Calculated properties

Calculations on wurtzite-type GaN with beryllium substituted on 12.5% and silicon on 12.5% of the cation sites (σ = 0, single SQS configuration, Ga36Be6Si6N48) with r²SCAN+rVV10 (remark: not checked against measurements) yield a piezoelectric coupling coefficient kt^2 of 0.7 %.
With PBEsol on rescaled r²SCAN geometries, we obtain for a self-supporting film (orientation (111), thickness 3.07 nm) of cobalt disilicide (CoSi2) (No. 225) (30-atomic-layer slab, both surfaces Si-terminated, unrelaxed spacing of 0.77 Å to the subsurface Co layer, ordered N adlayer (8.2 atoms/nm²) on the top surface, T = 300 K, transport along [10-1]) (remark: not checked against measurements) a ballistic Landauer conductance per unit width at μ − EF = -0.2 eV of 30.3 G₀/nm, a ballistic Landauer conductance per unit width at μ − EF = -0.1 eV of 29.1 G₀/nm, a ballistic Landauer conductance per unit width at μ − EF = +0.1 eV of 25.9 G₀/nm and a ballistic Landauer conductance per unit width at μ − EF = +0.2 eV of 24.2 G₀/nm.
With r2SCAN, we obtain for Y_Ti in tetragonal barium titanium oxide (remark: the perfect host is probably unstable at 0 K) a number of unpaired electrons in the 0 charge state of 1 and a number of unpaired electrons in the -1 charge state of 0.0.
With HSE06-D3(BJ)//r²SCAN+rVV10, we obtain for 1-hexene adsorbed on methylated amorphous SiO2 (a model of SiOCH), with 2.8 Si-CH3 and 1.4 OH per nm² (1.45 nm² cell) (remark: not checked against measurements; one patch of a glass that a learned potential made; the slab may have a lower form) a molecular E_ads, negative for exothermic adsorption of -0.76 eV.
With HSE06 on r²SCAN geometries, we obtain for an O atom (bonded to 1 Ga and 2 Zn; to 1 Ga and 3 Zn without the defect; 3.02 Å from the defect) at an O vacancy holding one H (charge +1; as H on metal; the missing O was bonded to 1 Ga and 3 Zn; nearest metals Ga at 1.9 Å, Zn at 2.1 Å, Zn at 2.7 Å, Zn at 3.3 Å and Zn at 3.4 Å) in underdense amorphous InGaZnO4 of density 5.53 g/cm³ (remark: such values missed their lab check; a learned potential made the glass) a C_Q(¹⁷O) of 3.80 MHz.
With ωB97M-V//ωB97X-D3(BJ), we obtain for gaseous PtF6 a 2S+1 (ground state) of 3.
With r2SCAN, we obtain for interstitial Re in diamond cubic Si (Fd-3m) (in its lowest form at each charge) a relaxation volume in charge state 0 of -0.1 Å^3, a biaxial strain coefficient of the formation energy, (001) plane, tensile strain positive, charge state q = 0 of 0 meV/% and a slope of defect formation energy vs. axial tensile strain, uniaxial stress in the [110] direction, q = 0 of 0 meV/%.
With r2SCAN, we obtain for oxygen interstitial defect in a-In-Zn-O, In/Zn = 5/1 (q = -1, d(O–In) = 2.25, 2.34, 2.35 Å) (remark: a learned potential made the glass) an AIM charge q(O) of that atom of -0.92 e.
Calculations on ion-pair production in the gas phase (e + SiClI → SiI⁺ + Cl⁻ + e) with ωB97M-V//ωB97X-D3(BJ) (remark: not checked against measurements) yield a 0 K thermochemical limit for the reaction of 7.90 eV.
Calculations on an O vacancy in amorphous In-Ga-Zn oxide (In:Ga:Zn = 2:3:1) (174-atom sample no. 4) with HISS (remark: a learned potential made the glass; not checked against measurements; corrected for the glass's own relaxation) yield a +2/0 transition level depth below the conduction band edge, from the global-minimum site of each charge state of 0.25 eV.
With DD-RSH-CAM, we obtain for a Ce-on-Ge substitution in rutile GeO2 (remark: not checked against measurements) a zero-phonon transition energy for electron capture by the q = +1 defect of 4.23 eV, a reorganization energy for electron capture by the q = +1 defect of 1.51 eV, a ⟨ħω⟩ (e⁻ capture, initial q = +1) of 65 meV, a lower bound on the Huang–Rhys factor S for electron capture in charge state +1 of 23.2, a classical electron capture barrier ΔEb (initial charge +1) of 1.23 eV and a PL band maximum ħω_max for radiative capture of a CBM electron in charge state +1 of 2.72 eV.
With B3LYP-D4/C-PCM with no outer waters, we obtain for the aqueous [Ce(C2O4)(H2O)6]²⁺ ion (square antiprismatic, singlet, ligand bound by 2 carboxyl O; ligand, in any protonation state: oxalate) a d(O–H) of the most positively charged hydrogen of 0.972 Å, a vibrational ZPE of 445.2 kJ mol⁻¹ and a number of atoms coordinated to Ce of 8.
With DD-r²SCAN, we obtain for Sb_Hf in hafnium zirconate (HfZrO4) (No. 7) (atomically ordered alloy, global-minimum geometry for each charge state q) (remark: not checked against measurements) a defect relaxation volume in charge state +1 at EF = E_VBM of 0.9 Å^3, a ΔV_rel (q = +1, EF = EC) of 3.0 Å^3, a change in formation energy per unit tensile biaxial strain in the (001) plane for charge state +1 with the Fermi level at the valence band maximum of -34 meV/% and a strain coefficient of the formation energy for uniaxial stress along [100], tension positive, charge state q = +1, EF = VBM of -72 meV/%.
Calculations on CO* on Co/Si-terminated CoSi(100) with Si* preadsorbed at 15.4 nm⁻² (in-plane cell area 1.17 nm²) with rev-vdW-DF2 yield a shortest C-Si distance (adsorbate C, surface Si) of 1.95 Å and a length of the C–O bond in the adsorbed state of 1.20 Å.
With r²SCAN+rVV10, we obtain for the band of the scissor of NH2 bonded to Si (3 modes per cell) at the reacting site before the step N-H* + Si(nPr)Cl3 → N-Si(nPr)Cl2* + HCl on β-Si3N4(0001) with 6.0 NH2 and 6.0 NH per nm² (1.5 nm² cell) (remark: not checked against measurements) an out-of-plane IR intensity per cell of 90 km/mol.
With r²SCAN-D4/SMD//B3LYP-D4, we obtain for the cleavage of the Si–O bond in Si(OH)3-OH by aqueous NH2O⁻ (extra explicit waters: 3, etchant: 1 M, mechanism: associative) (remark: this method missed its lab check) a ΔG‡ at 25 °C (maximum rise in G from the reactants or any prior minimum) of 72.9 kJ mol⁻¹ and a per-bond log10 TST rate (rate in s⁻¹) for 1 M etchant at T = 25 °C of 0.0.
With RPBE//rev-vdW-DF2, we obtain for the (110) surface of CuAl (C2/m) (outer planes as cut: Al/Cu/Al/Cu at depths of 0.0/0.5/0.8/1.0 Å, axes: 12.1 × 4.1 × 6.9 Å) (remark: not checked against measurements) an electron work function of 4.35 eV.
Calculations on Al0.75Sc0.25N (wurtzite), La content 16.7% of cation sites ((0001) film, +1% biaxial strain, one Al28Sc12La8N48 SQS) with r2SCAN (remark: the same calculation in r2SCAN+rVV10 missed its lab check) yield a piezoelectric coupling coefficient kt^2 of 13.9 %.
Calculations on the gas-phase dissociation HNO → NO + H with CCSD(T)//ωB97X-D3(BJ) (remark: not checked against measurements) yield a D_0 of 2.00 eV.
With scalar-relativistic LDA, we obtain for a single gas-phase pair of neutral Li and Cl atoms (lowest electronic state found, unrestricted calculation) (remark: unlike r2SCAN's) a Nα − Nβ at R = 0.1 Å of 0.00.
Calculations on Y in place of Hf paired with a vacancy of O at the 180° domain wall on (100) in polar orthorhombic (Pca21) HfO2 (with the tetragonal pattern kept and the polar layers in register, charge +1, defect at (0, 0, 0) and (0.25, -0.25, 0.25) of the non-polar parent's cell, 3-fold O site, one defect per 51 Å² of wall, wall moving with oxygen staying in its cation tetrahedron) with r²SCAN+rVV10 (remark: not checked against measurements; depends on the cell's width) yield a domain-wall motion barrier without the defect, for the same wall area of 0.308 eV.
With non-spin-polarized r²SCAN+rVV10//rev-vdW-DF2, we obtain for the reaction HCHO* → CH2* + O* on Mo(111) (remark: the same calculation in rev-vdW-DF2 missed its lab check; these minima needn't be the lowest) an Ea,fwd (from the adjacent pre-TS minimum) of 0.672 eV and an ETS − E(local minimum just after the TS) of 0.954 eV.
With ωB97M-V//ωB97X-D3(BJ), we obtain for gaseous SnF3(PH3) (name: trifluoro(phosphine)tin) (remark: not checked against measurements) an adiabatic ionization energy of 7.70 eV.
With rev-vdW-DF2 with HSE06 band edges, we obtain for Si_Hf in monoclinic hafnium dioxide (No. 14) (chemical potentials referenced to the elemental phases) (remark: not checked against measurements) an E_form (EF at midgap) of 4.68 eV and a most stable charge state with the Fermi level at midgap of 0.00 e.
Calculations on one Xe atom in a-Si4O5N2 (min.-energy site, 1 cell, d(center–nearest atom) = 2.58 Å in pristine glass, min. contact d(Xe···O) = 2.91 Å) with r²SCAN+rVV10 (remark: not checked against measurements; a learned potential made the glass) yield a binding energy of the dissolved species in the host (free gas as zero, negative if bound) of 0.57 eV and an E_sol(with ZPE) − E_sol(without ZPE) of 0.02 eV.
Calculations on the gas-phase reaction MoCl6 → MoCl5 + Cl with r²SCAN-D4//PBE0-D3(BJ) yield a bond dissociation enthalpy at 298 K of 167.5 kJ mol⁻¹.
With HSE06-D3(BJ)//r²SCAN+rVV10, we obtain for the reaction NH2N(CH3)2(g) → NH2* + N(CH3)2* (dissociative adsorption; NH2 goes to the N atom and N(CH3)2 to the Ga atom) at two top atoms that surface each other across a trough (bare Ga and bare N) on adsorbate-free GaN(10-10) (A = 1.32 nm² per surface cell) (remark: not checked against measurements) a pre-reaction adsorption energy, negative when bound of -2.29 eV and a reaction energy ΔE, separated reactants → product of -1.61 eV.
Calculations on a single gas-phase pair of neutral N and Ba atoms (μ < 0 if Ba is δ−, lowest-energy electronic solution found) with scalar-relativistic r²SCAN yield a dipole moment with the atoms 1.8 Å apart of 6.40 D.
Calculations on intermediate 1 in the scission of the W-O bond of WO3 (cluster model WO2(OH)-OWO2OH) by H2SO4 in an aqueous medium (3 further explicit waters, etchant at 1 mol/L, its parts already together, a path on which the metal first binds the new group; at this point: with the bond whole and a new group other than water on the metal) with B3LYP-D4/C-PCM yield a W(central)–O(leaving) bond length of 1.926 Å.
Calculations on the gas-phase reaction Ti(N(CH3)2)2Cl2 → Ti(CH3NCH2)(N(CH3)2)Cl2 + H with a collision-limit estimate on PBE0-D3(BJ) with Lindemann falloff (remark: not checked against measurements) yield a log10 of the upper-bound rate coefficient in s⁻¹ (300 °C, 100 Pa N2 buffer gas) of -12.8.
Calculations on the electron-induced dipolar dissociation of gaseous CH2(SiH3)2 into H⁻ and rearranged SiH3CHSiH3⁺ (parent molecule: 1,3-disilapropane) with r²SCAN-D4//ωB97X-D3(BJ) (remark: not checked against measurements) yield a 0 K thermochemical limit for the reaction of 9.73 eV.
With r2SCAN, we obtain for polar orthorhombic ZrO2 (space group 29) with cation-site Ca at 3.12% and compensating O vacancies on 1.56% of the O sublattice ((111)-oriented film at -2% epitaxial strain, biaxial, one Zr31CaO63 special quasirandom structure, uniform switching in which polar layers become spacers and vice versa) (remark: not checked against measurements) an energy barrier for polarization reversal of 35.1 meV per formula unit, a ΔE between final and initial polarization states, E_final − E_initial, with dopants kept on their original sites of 26.4 meV per formula unit and a ferroelectric polarization Ps along c, half of the total reversal 2P_s of 49.3 μC/cm².